Calculated properties

Crystal & Space group & System & Theory & Remark & Result \\
\hline
Cr2InSe4 & I41/amd & - & r2SCAN & - & density of states within about 0.4 eV of the Fermi level 0.336 states/eV per atom; spin polarisation near the Fermi level 74.69 %; largest spin moment on one atom 3.372 μB \\
LaGa & #15 & silicon at the gallium position (Si_Ga), substitution level 1/14 & r2SCAN & - & density of states within about 0.4 eV of the Fermi level 0.863 states/eV per atom \\
IrRh5Pt4 & P4/mmm & - & SCAN & - & density of states within about 0.4 eV of the Fermi level 1.339 states/eV per atom \\
A15 V3Co & - & palladium at the cobalt position (Pd_Co), substitution level 1/8 & BEEF-vdW & doubtful: the average over energy may be far from the value at the Fermi level itself, and can even change the other way & density of states within about 0.4 eV of the Fermi level 1.179 states/eV per atom \\
6H-BaFeO3 & - & - & LDA & - & density of states within about 0.4 eV of the Fermi level 0.257 states/eV per atom; spin polarisation near the Fermi level -57.56 %; largest spin moment on one atom 3.459 μB \\
V6MnRu & Amm2 & neutral V-on-Ru antisite, 32-atom cell & HSE03 & - & density of states within about 0.4 eV of the Fermi level 0.849 states/eV per atom \\
V6RhGa & #200 & - & r2SCAN+SOC & - & density of states within about 0.4 eV of the Fermi level 1.012 states/eV per atom \\
Ti4ZnN2 & Cmcm & - & AM05 & - & density of states within about 0.4 eV of the Fermi level 0.478 states/eV per atom \\
Nb4GaC2P & #187 & lithium at the gallium position (Li_Ga), substitution level 1/4 & r2SCAN & - & density of states within about 0.4 eV of the Fermi level 0.346 states/eV per atom \\
Mg7In2 & #162 & neutral magnesium-on-indium antisite defect (Mg_In), simulation box of 27 atoms & WC & - & density of states within about 0.4 eV of the Fermi level 0.391 states/eV per atom \\
Pt3Al & I4/mcm & Mg substituting for Al, 12.5% Mg & HSE06 & - & density of states within about 0.4 eV of the Fermi level 0.426 states/eV per atom \\
Fe3Pt4Ni & #51 & copper at the iron position (Cu_Fe) (site 2 of 3), substitution level 1/12 & r2SCAN & doubtful: the cells may differ in a second way, such as a distortion that only some of them made, so their differences needn't come from the stated change & density of states within about 0.4 eV of the Fermi level 0.583 states/eV per atom \\
MgScAu2Si2 & #38 & - & mBEEF & - & density of states within about 0.4 eV of the Fermi level 0.305 states/eV per atom \\
TiCu9In2 & #12 & - & PBEsol & - & density of states within about 0.4 eV of the Fermi level 0.531 states/eV per atom \\
6R-TaSe2 & - & - & vdW-DF-cx & - & density of states within about 0.4 eV of the Fermi level 0.557 states/eV per atom \\
MgAg5Ga6 & C2/m & neutral Ga vacancy (site 2 of 2), 36-atom cell & PBEsol & - & density of states within about 0.4 eV of the Fermi level 0.323 states/eV per atom \\
Zr2Rh3Si & #166 & neutral silicon-on-rhodium antisite defect (Si_Rh), simulation box of 24 atoms & HSE06 & - & density of states within about 0.4 eV of the Fermi level 0.497 states/eV per atom \\
Heusler Co2MnGa & #225 & aluminum at the manganese position (Al_Mn), substitution level 1/8 & BEEF-vdW & - & density of states within about 0.4 eV of the Fermi level 0.783 states/eV per atom; spin polarisation near the Fermi level 38.18 %; net spin moment of the cell 29.41 μB; largest spin moment on one atom 2.847 μB \\
Ta3MoS7Se & #160 & neutral selenium-on-tantalum antisite defect (Se_Ta) (site 3 of 3), simulation box of 36 atoms & rVV10 & - & density of states within about 0.4 eV of the Fermi level 0.388 states/eV per atom \\
YCuIn5 & #123 & - & AM05 & - & density of states within about 0.4 eV of the Fermi level 0.433 states/eV per atom \\
Au4Ag5InSn2 & #156 & neutral tin-on-indium antisite defect (Sn_In), simulation box of 48 atoms & HSE06 & - & density of states within about 0.4 eV of the Fermi level 0.268 states/eV per atom \\
PdNiGe & #129 & - & PBEsol & - & density of states within about 0.4 eV of the Fermi level 0.223 states/eV per atom \\
BaCaAu2 & #225 & - & GAM & - & density of states within about 0.4 eV of the Fermi level 0.636 states/eV per atom \\
Ta2NbWSi8 & #10 & hafnium at the tantalum position (Hf_Ta) (site 2 of 2), substitution level 1/8 & r2SCAN+D3(BJ)+SOC & doubtful & density of states within about 0.4 eV of the Fermi level 0.241 states/eV per atom \\